Calculated properties

F interstitial in low-density amorphous InGaZnO4 (4.75 g/cm³), at a site where it rests at charge -1 as a fluoride ion, with F bonded to In at 2.14 Å, In at 2.22 Å, Ga at 2.34 Å, Fermi level at the conduction band minimum, against ½F2
functional: DFT-HSE06
remark: a learned potential made the glass; not checked against measurements; one site in one model
E_form, charge state -1: -3.84 eV

MoHCp adsorbed on Mo(111)
functional: rev-vdW-DF2
remark: this method missed its lab check
formation energy E_f with respect to solid molybdenum and gaseous CH4 and H2: 2.89 eV